DFT results

With DFT-r2SCAN, we obtain for La on Hf's site next to P on Si's site in HfSiO4 (I41/amd) (charge 0, C2v symmetry, local vibrational mode: the only one) (remark: may lie within the host's longitudinal optical band) a share of the mode's kinetic energy (on the defect's P) of 0.24, a share of the mode's kinetic energy (on an O 1.52 Å from the defect's P, the higher in share of 2 such) of 0.09, a share of the mode's kinetic energy (on an O 1.52 Å from the defect's P, the lower in share of 2 such) of 0.09, a share of the mode's kinetic energy (on an O 1.54 Å from the defect's P, the higher in share of 2 such) of 0.08, a share of the mode's kinetic energy (on an O 1.54 Å from the defect's P, the lower in share of 2 such) of 0.08 and an angle of the motion from the c axis (for the defect's P) of 0 degrees.

With r²SCAN+rVV10//rev-vdW-DF2, we obtain for the reaction Ru(C6H6)(chd)(g) + 6 NH3(g) → Ru(s) + C6H6(g) + 6 HCN(g) + 10 H2(g) (chd: 1,3-cyclohexadiene) (remark: this method missed its lab check, putting depositions too far uphill) an electronic reaction energy of 13.36 eV, a reaction free energy with each gas at 1 bar (200 °C) of 4.55 eV, a reaction free energy with each gas at 1 bar (300 °C) of 3.19 eV and a reaction free energy with each gas at 1 bar (400 °C) of 1.81 eV.

With RPBE + harmonic transition-state theory on rescaled rev-vdW-DF2 geometries and vibrations, we obtain for O penetration into γ-TiAl through its Al-terminated (110) surface (indices of the four-atom cell, the most weakly bound atom of an adsorbed layer of 10.2 O atoms/nm² (7 per cell), with the others left on the surface, from its most stable site on the surface to that up to 2.15 Å deep) (remark: not checked against measurements; the saddle leads to a state with another adatom moved) a log10 of the rate constant in s⁻¹ (200 °C) of 3.9, a log10 of the rate constant in s⁻¹ (300 °C) of 5.5 and a log10 of the rate constant in s⁻¹ (400 °C) of 6.6.

With rev-vdW-DF2, we obtain for the reaction Ir(hfac)(CO)2(g) + 5/4 N2H4(g) → Ir(s) + CF3CHO(g) + 2 HCN(g) + 3 CO(g) + 1/4 N2(g) + 3 HF(g) (hfac: hexafluoroacetylacetonate) (remark: this method missed its lab check, putting depositions too far uphill) an electronic reaction energy of 3.36 eV, a reaction free energy with each gas at 1 bar (200 °C) of -2.54 eV, a reaction free energy with each gas at 1 bar (300 °C) of -3.64 eV and a reaction free energy with each gas at 1 bar (400 °C) of -4.73 eV.

With r²SCAN molecular dynamics, we obtain for one impact of a neutral 50 eV Ar atom on α-quartz SiO$_{2}$(0001) (9.7 geminal silanols per nm²) with 6.3 OH per nm² replaced by Cl (perpendicular incidence, aimed 0.1 Å off the highest Si atom, path 1.97 Å from Cl (2.7 Å above the top) and 1.32 Å from H (1.7 Å above the top), substrate at 0 K) (remark: the total energy wasn't well conserved; one trajectory, not a mean) a kinetic energy of the atoms that stay (at the run's end, after 543 fs) of 7.31 eV, a gain in potential energy (at the run's end, after 543 fs) of 10.49 eV and an energy carried off by the damping that stands for the surrounding solid (at the run's end, after 543 fs) of 31.17 eV.

Calculations on the etch step *Ga + *AsH2 + HF(g) → *Ga-F + AsH3(g) (HF turning AsH2 into AsH3; once the site has reacted with 2 HF) on bare GaAs(110) (1.35 nm² cell) with rev-vdW-DF2//r²SCAN+rVV10 (remark: not checked against measurements; a better way to the gas may need less) yield an overall barrier (largest rise from any state to a later one, desorption included) of 0.86 eV.

With DFT-r2SCAN, we obtain for a Ga atom (bonded to 5 O; 3.74 Å from the defect) at interstitial H (charge +1; as a hydroxyl; nearest metals Ga at 2.5 Å, Ga at 2.5 Å, Ga at 2.8 Å, Zn at 3.1 Å and Zn at 3.3 Å) in amorphous Ga-Zn mixed oxide with a molar Ga-to-Zn ratio of 5:1 (remark: not checked against measurements; a learned potential made the glass; without the cell's charged background, about 0.2 eV higher per unit of positive charge; with the core hole its sign may differ) an initial-state Ga 1s binding-energy shift (relative to its element's mean in the defect-free film) of 0.47 eV and an initial-state Ga 1s binding-energy shift (relative to the same atom without the defect) of 0.09 eV.

With PBEsol + non-self-consistent spin-orbit coupling on rescaled r²SCAN geometries, we obtain for a free-standing 1.09 nm thick (112) film of NbP (I41md) (10 atomic layers, unlike faces with the top one Nb-terminated, with 3.4 H atoms/nm² adsorbed in an ordered layer on the top face, 300 K, current along [1-10]) (remark: not checked against measurements; functionals differ widely on its moments) a ballistic conductance per width (Fermi level shifted by -0.2 eV) of 1.90 G₀/nm, a ballistic conductance per width (Fermi level shifted by -0.1 eV) of 2.44 G₀/nm, a ballistic conductance per width (Fermi level shifted by +0.1 eV) of 3.56 G₀/nm and a ballistic conductance per width (Fermi level shifted by +0.2 eV) of 3.81 G₀/nm.

Calculations on the W$_{Hf}$-S$_{O}$ complex in monoclinic hafnia (charge +1, spin 1/2, on the O site with 4 Hf at a mean 2.20 Å, about C1 symmetry, nucleus: W with 6 O at 1.86 to 2.37 Å and 1 S at 2.27 Å, part of the defect and with the most spin) with PBEsol on HSE06 geometries (remark: transition-metal guests' couplings missed their lab check; much of the isotropic part may be the PAW potential's error; the PAW potential made test molecules' isotropic parts too large; the orbital term is left out, and may be large; the isotropic part lacks core polarization) yield an isotropic ¹⁸³W hyperfine coupling a of -107 MHz.

With HSE06 ΔSCF on r²SCAN geometries, we obtain for Hf on Al's site next to Y on Al's site in α-Al2O3 (R-3c) (charge +1, atom: Hf with 6 O at 1.99 to 2.09 Å, part of the defect) (remark: such values missed their lab check, which had only other elements; the frozen core may make Hf's shifts 10 to 20% too large) a core-level Hf 4f binding-energy shift (relative to Hf on Al's site at charge +1) of -0.19 eV.

With DFT-HSE06, we obtain for Na on C's site in C (Fd-3m) (charge -1, spin 1, about C2v symmetry, nucleus: C with 3 C at 1.47 Å and 1 Na at 1.93 Å, 3.09 Å from the atom with the most spin, mean of 2 alike) a principal ¹³C hyperfine value (smallest in size) of 5.00 MHz, a principal ¹³C hyperfine value (middle in size) of 5.18 MHz, a principal ¹³C hyperfine value (largest in size) of 27.6 MHz and a core-polarization part of the isotropic ¹³C hyperfine coupling of -8.53 MHz.

Calculations on an O atom (bonded to 1 In, 1 Ga and 1 Zn; 1.82 Å from the defect) at an O vacancy (charge +2; the missing O was bonded to 3 In and 1 Ga; nearest metals Ga at 2.0 Å, In at 2.3 Å, In at 2.4 Å, In at 2.9 Å and In at 3.5 Å) in a-In–Ga–Zn–O with cation ratio In:Ga:Zn = 10:1:1 with DFT-r2SCAN (remark: not checked against measurements; a learned potential made the glass; includes a lasting rearrangement of the glass; without the cell's charged background, about 0.2 eV higher per unit of positive charge; with the core hole its sign may differ) yield an initial-state O 1s binding-energy shift (relative to its element's mean in the defect-free film) of 0.29 eV and an initial-state O 1s binding-energy shift (relative to the same atom without the defect) of 0.14 eV.

With DFT-HSE06, we obtain for a Cl$_{O}$ center in C-type yttria (q = -1, S = 1, approximate C1 symmetry) a net spin on all the Cl atoms of 0.01 electrons, a net spin on all the O atoms of 0.68 electrons and a net spin on all the Y atoms of 1.30 electrons.

Calculations on a Tc$_{Sn}$ center in rutile tin dioxide (P4$_{2}$/mnm, #136) (charge +2, spin 1/2, about D2h symmetry, nucleus: Sn with 6 O at 2.04 to 2.17 Å, 3.76 Å from the atom with the most spin, mean of 4 alike) with r²SCAN on HSE06 geometries yield a net spin on the atom (in its Voronoi cell) of 0.003 electrons.

Calculations on an In vacancy near the interface of Al2O3 on cation-terminated In0.5Ga0.5As(001) (3.3 Å into the In0.5Ga0.5As from interface 2, the lower cation-terminated (001) face of In0.5Ga0.5As against Al2O3, at a site bonded to 4 As) with DFT-HSE06 (remark: one site in one model; one charge is only metastable; includes a wider rearrangement of the stack; the defect moves or rebonds away from this site; this method missed its lab check) yield a transition level above valence band of In0.5Ga0.5As (0/-1) of -0.19 eV, a transition level below conduction band of In0.5Ga0.5As (0/-1) of 0.71 eV, a transition level above valence band of amorphous Al2O3 (0/-1) of 1.72 eV and a transition level below conduction band of amorphous Al2O3 (0/-1) of 3.72 eV.

Calculations on the gas-phase ligand-exchange reaction TiH$_{3}$I + AlH$_{3}$ → TiH$_{4}$ + AlH$_{2}$I with collision-limit rate theory on PBE0-D3(BJ)//ωB97X-D3(BJ) (remark: not checked against measurements; no saddle was found, and the real rate may be far lower; the pair may be trapped as a complex) yield a log10 of an upper bound on the rate constant in cm³ molecule⁻¹ s⁻¹ (100 °C, high-pressure limit) of -16.1, a log10 of an upper bound on the rate constant in cm³ molecule⁻¹ s⁻¹ (200 °C, high-pressure limit) of -14.7, a log10 of an upper bound on the rate constant in cm³ molecule⁻¹ s⁻¹ (300 °C, high-pressure limit) of -13.7 and a log10 of an upper bound on the rate constant in cm³ molecule⁻¹ s⁻¹ (400 °C, high-pressure limit) of -13.1.

With rev-vdW-DF2 with HSE06 band edges, we obtain for a Ba$_{Ge}$ center in Ge$_{4}$Se$_{3}$S (P$\bar{1}$, #2) (ordered alloy, site 2i, nearest neighbors S ×1 and Se ×2, mean distance 2.53 Å, μ set to pure-element values) (remark: not checked against measurements) a formation energy with Fermi level in mid gap of -3.30 eV and a most stable charge with Fermi level in mid gap of 0.00 e.

With DFT-HSE06, we obtain for a Cd$_{W}$ center in tungsten(VI) oxide (WO$_{3}$) (P2$_{1}$/c, #14) (remark: the host's gap is unsure) a transition level above valence band (0/-4) of 1.70 eV and a transition level below conduction band (0/-4) of 1.47 eV.

With DFT-HSE06, we obtain for the W$_{Hf}$-Mg$_{Hf}$ complex in HZO (HfZrO$_{4}$) (Pc, #7) (polar orthorhombic phase, Hf and Zr in alternate (001) planes, charge -2, spin 1, about C1 symmetry, nucleus: O with 1 W at 2.02 Å and 2 Zr at 2.06 to 2.16 Å, 2.02 Å from the atom with the most spin) a principal ¹⁷O hyperfine value (smallest in size) of 0.91 MHz, a principal ¹⁷O hyperfine value (middle in size) of -4.55 MHz, a principal ¹⁷O hyperfine value (largest in size) of 6.74 MHz and a core-polarization part of the isotropic ¹⁷O hyperfine coupling of 1.93 MHz.

With HSE06 on r²SCAN geometries, we obtain for an O atom (bonded to 4 In; 2.83 Å from the defect) at interstitial H (charge +1; as a hydroxyl; nearest metals Zn at 2.4 Å, In at 2.6 Å, In at 2.8 Å, In at 2.8 Å and In at 3.4 Å) in amorphous In-Zn oxide (In:Zn = 2:1) (remark: such values missed their lab check; a learned potential made the glass; includes a lasting rearrangement of the glass) a quadrupole coupling C_Q of ¹⁷O of 2.29 MHz.

Calculations on diffusion of interstitial O in tantalum hemicarbide (Ta$_{2}$C) (P$\bar{3}$m1, #164) (transport along [001], the axis of lowest mobility) with r²SCAN + harmonic transition-state theory (remark: not checked against measurements; one saddle of the network is mostly a move of host atoms, with an assumed prefactor) yield a log10 of the diffusivity in m²/s (100 °C) of -68.9, a log10 of the diffusivity in m²/s (400 °C) of -40.5, a log10 of the diffusivity in m²/s (800 °C) of -27.4, an activation energy of diffusion (Arrhenius slope at 400 °C) of 4.72 eV and a log10 of the diffusion prefactor D0 in m²/s (400 °C) of -5.2.

Calculations on the reaction Cu(P(CH3)3)(acac)* → Cu(CH3C(O)CHC(CH2)O)(P(CH3)3)* + H* on Al-terminated θ-CuAl2(001) precovered with 5.5 C2H5 per nm² (1.83 nm² cell, acac: acetylacetonate) with rev-vdW-DF2 (remark: this method missed its lab check on clean surfaces' barriers; the surface itself rearranges; an adsorbed state may be short-lived; it may split as it lands; the layer rearranges into a higher form than its reference, and a lower one may exist) yield an activation barrier from the adsorbed reactant of 1.57 eV.

Calculations on trimolybdenum silicide (Mo$_{3}$Si) (Pm$\bar{3}$n, #223) (Cr$_{3}$Si-type, uniaxial tension along [110], other stress components relaxed) with DFT-PBEsol (remark: the same calculation in r2SCAN missed its lab check; in r2SCAN an instability sets in before the peak) yield an ideal tensile strength (first peak of the true stress) of 32.5 GPa.

With HISS, we obtain for Ga on As's site near the interface of pseudomorphic In0.5Ga0.5As on InP(001) (6.7 Å into the In0.5Ga0.5As from interface 1, at a site bonded to 2 Ga + 2 In) (remark: one site in one model; one charge is only metastable; the same calculation in HSE06 missed its lab check) a transition level above valence band of In0.5Ga0.5As (-1/-2) of 0.92 eV.